Calculated properties

CrWN2 (Cm), Cu-on-Cr substitution, 1 in 8
functional: HSE06
remark: doubtful: it includes the strain energy of another functional's geometry
substitution energy: 0.42 eV